Simulation summary

According to DD-PBE0 on HSE06 geometries, Na(Mg) in B1 magnesium oxide (charge 0, spin 1/2, about Cs symmetry, nucleus: Mg with 6 O at 2.02 to 2.13 Å, 2.13 Å from the atom with the most spin) (remark: HSE06, which gave the structure, may spread the hole too far; its structure isn't quite that of the measured centre) has a quadrupole coupling eQVzz/h of ²⁵Mg of 4.47 MHz and a net spin on the atom (in its Voronoi cell) of 0.004 electrons.